- wurtzite gallium mononitride, Mg_Ga–Li_i center, global-minimum configuration found for each charge state: DFT (r2SCAN) (remark: not checked against measurements) relaxation volume (charge 0) 6.9 Å³, slope of the formation energy with tensile biaxial strain in the (001) plane (charge 0) -154 meV/%, slope of the formation energy with tensile strain under uniaxial stress along [100] (charge 0, minimum over orientations) -57 meV/%, slope of the formation energy with tensile strain under uniaxial stress along [100] (charge 0, maximum over orientations) -42 meV/%
- 3C-carborundum [No. 216], C_Si–N_C center, global-minimum configuration found for each charge state: DFT (r2SCAN) (remark: not checked against measurements) relaxation volume (charge 0) -7.7 Å³, slope of the formation energy with tensile biaxial strain in the (001) plane (charge 0) 148 meV/%, slope of the formation energy with tensile strain under uniaxial stress along [110] (charge 0, minimum over orientations) -9 meV/%, slope of the formation energy with tensile strain under uniaxial stress along [110] (charge 0, maximum over orientations) 165 meV/%